At the PBEsol level, Ni6CSi2 (P-62m) shows a cell volume per atom of 9.9 Å^3/atom.